Computed values

Compound	Space group	Theory	ΔEf [eV/atom]
Hf2Zr2TiN5	Immm, orthorhombic	PET-OMat-S (machine-learned potential)	-1.78